First-principles data

When the reaction NiCl2 + (CH3)2NNH2 → Ni(CH3N(CH3)NH)Cl + HCl in the gas phase is calculated with ωB97X-D3(BJ), the first reactant's reacting Ni–Cl bond length is 2.07 angstrom, the Ni-Cl Mayer BO (reacting bond, reactant 1) is 1.15, the net charge on the Ni atom in reactant 1 by Hirshfeld partitioning is 0.41 e, the r(H-N) for the reacting bond of reactant 2 is 1.01 angstrom and the Mayer bond order of the reacting H-N bond in the second reactant is 0.99.

We ran ωB97X-D3(BJ) on gaseous NiCl2(tmeda) (name: dichloro(tetramethylethylenediamine)nickel) and found that its Ni–Cl distance (center to ligand) is 2.214 angstrom, its Ni–N distance (center to ligand) is 2.088 angstrom, its Cl–Ni–Cl interatomic angle is 141 degrees, its θ(Cl–Ni–N) is 104 degrees and its N–Ni–N interatomic angle is 88 degrees.